{"compound": "MgInGa3", "space_group": "P21/c, #14", "method": "r2SCAN", "resistivity times mean free path along worst axis [×10⁻¹⁶ Ω m²]": 26.5}